compound  space group  case  functional  result
Sr4Au3Bi  I4/mmm  neutral Au vacancy (8-fold site), 32-atom cell  HSE06  DOS near E_F (about ±0.4 eV) 0.454 states/eV per atom
PtPd3Te8  P-3m1  -  AM05  DOS near E_F (about ±0.4 eV) 0.459 states/eV per atom
La4AgZn3  P4/mmm  Y substitutional on La (next to 4 Ag, 6 La and 4 Zn), 1 in every 16 substituted  r2SCAN+SOC  DOS near E_F (about ±0.4 eV) 0.903 states/eV per atom
Sc4InGaN2  P-6m2  neutral missing In atom, simulation box of 32 atoms  HSE06  DOS near E_F (about ±0.4 eV) 0.434 states/eV per atom
MgHfPt14  P4/mmm  neutral missing Pt atom (site 4 of 5), simulation box of 32 atoms  r2SCAN+SOC  DOS near E_F (about ±0.4 eV) 0.926 states/eV per atom
ScPt3Ga3  R-3  -  HSE06  DOS near E_F (about ±0.4 eV) 0.224 states/eV per atom
ordered Mg1.75Cd0.25Rh  Imma  far configuration  LDA  DOS near E_F (about ±0.4 eV) 0.410 states/eV per atom
Sr2Ni4MgZn5  Cmmm  -  AM05  DOS near E_F (about ±0.4 eV) 0.516 states/eV per atom
Y2AgGe2  P4/mbm  neutral Ag-on-Y antisite defect, simulation box of 30 atoms  r2SCAN  DOS near E_F (about ±0.4 eV) 0.406 states/eV per atom
Mg3Pd12Ga  P4/mmm  neutral N interstitial, 32-atom cell  PBEsol  DOS near E_F (about ±0.4 eV) 0.745 states/eV per atom
Ca2Rh4NiB4  Fmmm  Au substituting for Rh (site 1 of 2), 1 in 12  PBEsol  DOS near E_F (about ±0.4 eV) 0.219 states/eV per atom
Nb2AlC MAX phase  -  Mn substitutional on Al, 1 in every 8 substituted  PBEsol  DOS near E_F (about ±0.4 eV) 0.427 states/eV per atom; spin polarization near the Fermi level -0.57 %; total spin magnetic moment of the cell 3.247 μ_B; largest on-site spin moment 3.482 μ_B
W2TiMoTe8  P3m1  Cr substitutional on W (site 1 of 2), 1 in every 6 substituted  r2SCAN  DOS near E_F (about ±0.4 eV) 0.220 states/eV per atom; spin polarization near the Fermi level -4.45 %; total spin magnetic moment of the cell 0.110 μ_B; largest on-site spin moment 2.532 μ_B
TaSn2SSe5  P3m1  neutral missing Se atom (site 4 of 5), simulation box of 36 atoms  HISS  DOS near E_F (about ±0.4 eV) 0.202 states/eV per atom
VRu3Si2  P4/mmm  -  v2-sregTM  DOS near E_F (about ±0.4 eV) 0.479 states/eV per atom; spin polarization near the Fermi level 15.52 %; largest on-site spin moment 0.737 μ_B
Sc4As3Se  Pm-3m  -  HSE06  DOS near E_F (about ±0.4 eV) 0.195 states/eV per atom; polycrystalline shear modulus in the Voigt-Reuss-Hill approximation 63.67 GPa; VRH-averaged elastic modulus E 155.8 GPa; c11 209.9 GPa; c12 35.88 GPa; c44 51.56 GPa